Simulation summary

clean α-Al₂O₃(0001) surface, surface O atom (bonded to Al, and to W of the adsorbate; 1.4 Å above the adsorbate-free surface's top heavy atom) beside reacted WOCl4 (split into Cl2OW (on Al and O) and 2 × Cl (on Al)), adsorption density 0.73 nm⁻²
functional: r2SCAN+rVV10
remark: other products may be lower
internuclear distance of the oxygen-aluminum bond: 1.93 Å
O–W bond length to the adsorbate: 1.76 Å